Calculated properties

When ordered Mg0.5Cd0.25Zn0.25Se [P-4m2] (+2% biaxial strain in the (110) plane, other dimensions held) is calculated with DFT (PBEsol), the strain energy is 6.843 meV atom⁻¹ and the mean in-plane stress (negative in compression) is 2.053 GPa.
When WVRu6 [P-6m2] is calculated with HSEsol, the volume is 13.3 A^3/atom.